First-principles data

α-cristobalite SiO2(101) slab bearing 4.9 single silanols (≡Si-OH) per square nanometer of surface, band of the antisymmetric deformation of CH3 bonded to N (the lower in wavenumber of 2 such; one mode per cell) at the reacting site after the step O-Hf(C5H5)(NMe2)2* → O-HfH(C5H5)(NMe2)* + MeN=CH2 (earlier: HfCp(NMe2)3 binds at O-H and loses NMe2 as HNMe2), 1.6 nm² cell | PBEsol (remark: not checked against measurements; the product may have lower forms; rough, from few k-points) | in-plane IR intensity per cell (x + y) 7.0 km/mol